Task: estimate the GW (G0W0@HSE06) result for GaO in Immm (pressure: 8 GPa).
Answer: computed band-gap energy 4.4 eV

Q: What does HSE06 hybrid DFT give for HgO6Pb2Zn3 in P3m1?
A: The computed band-gap energy is 0.9 eV.

Task: estimate the vdW-DF-cx result for C6NbSi5 in P3m1.
Answer: computed band-gap energy 0.0 eV

Q: What does DFT-LDA give for LuPd4In in F-43m (on the lattice of LuCu4In)?
A: The computed band-gap energy is 0.0 eV.

Q: What does HSE06 hybrid DFT give for Ag2As2Ba in I4/mmm?
A: The computed band-gap energy is 0.0 eV.

Task: estimate the HSE06 hybrid DFT result for AuCrZr2 in Fm-3m.
Answer: computed band-gap energy 0.0 eV

Q: What does AM05 give for Ga3Al2N2As3 in R3m?
A: The computed band-gap energy is 0.0 eV.

Q: What does N12 give for TiNbMoZn in P4mm (-3% uniaxial strain along [001])?
A: The computed band-gap energy is 0.0 eV.